{"compound": "SnIrNp", "space_group": "P-62m", "method": "r2SCAN meta-GGA", "net magnetic moment μ [Bohr magnetons per atom]": 1.15}
{"compound": "CoFe3Mn(100) slab", "space_group": "Imm2", "system": "slab thickness = 6.0 Å", "method": "DFT (PBEsol)", "remark": "doubtful", "net magnetic moment μ [Bohr magnetons per atom]": 1.57}